Computed values

DFT-PBEsol predicts that Mg2Sn2STe3 (Pmmm) ((001) plane strained biaxially by +3%) has an electronic density of states near the Fermi level (within about 0.2 eV) of 0.089 states/eV per atom, a strain energy E_s of 13.61 meV per atom and a mean in-plane stress σ_∥ (positive = tensile) of 2.638 GPa.
DFT-PBE predicts that Ge2Si (Fm-3m) (cell parameters taken from Pt2Si) has an electronic density of states near the Fermi level (within about 0.2 eV) of 0.410 states/eV per atom, a Fermi-surface average of v_F of 14.33 10⁵ m/s, an elastic stiffness c11 of 165.9 GPa, an elastic stiffness c12 of 152.2 GPa and an elastic stiffness c44 of -9.71 GPa.
LAK predicts that silicon carbide (P-6m2) (WC-type starting geometry) has an electronic density of states near the Fermi level (within about 0.2 eV) of 0.264 states/eV per atom and a Fermi-surface average of v_F of 11.50 10⁵ m/s.
DFT-PBE gives FePd3Ni3Al (P-4m2) an electronic density of states near the Fermi level (within about 0.2 eV) of 0.733 states/eV per atom, a DOS spin polarization near E_F of -42.94 % and a max. atomic spin moment m_s of 3.150 μB.
DFT (LDA) predicts that L10 NiCu (P4/mmm) ((100) plane strained biaxially by +1.5%) (remark: doubtful) has an electronic density of states near the Fermi level (within about 0.2 eV) of 1.077 states/eV per atom.
DFT-r2SCAN gives FeN (Fm-3m) (remark: not the ground state) an electronic density of states near the Fermi level (within about 0.2 eV) of 0.702 states/eV per atom, a Fermi-surface average of v_F of 5.162 10⁵ m/s, a DOS spin polarization near E_F of -32.33 % and a max. atomic spin moment m_s of 3.119 μB.
SCAN gives ZrCuSiAs (P4/nmm) an electronic density of states near the Fermi level (within about 0.2 eV) of 0.163 states/eV per atom.
DFT-PBE gives MnCoNi2B4 (Pm) an electronic density of states near the Fermi level (within about 0.2 eV) of 0.425 states/eV per atom, a DOS spin polarization near E_F of -16.89 % and a max. atomic spin moment m_s of 0.886 μB.
DFT-r2SCAN gives InVSe4 (Cmmm) (at 5 GPa) an electronic density of states near the Fermi level (within about 0.2 eV) of 0.504 states/eV per atom, a DOS spin polarization near E_F of 28.25 % and a max. atomic spin moment m_s of 1.207 μB.
WC predicts that HfZr4N5 (I4/m) (uniaxially strained by -1.5% along [001]) has an electronic density of states near the Fermi level (within about 0.2 eV) of 0.310 states/eV per atom.
DFT-PBEsol gives Hf (P6/mmm) an electronic density of states near the Fermi level (within about 0.2 eV) of 0.794 states/eV per atom, a Fermi-surface average of v_F of 3.521 10⁵ m/s, a Hill shear modulus of 64.46 GPa, a Hill Young's modulus E_H of 162.5 GPa, an elastic stiffness c11 of 208.1 GPa and an elastic stiffness c12 of 80.55 GPa. In experiments on Hf (hcp, P63/mmc), the shear modulus is 55.8 GPa and the Young's modulus is 138 GPa.
DFT-PBEsol gives Hf3Zr3Al2N2 (Amm2) an electronic density of states near the Fermi level (within about 0.2 eV) of 0.523 states/eV per atom.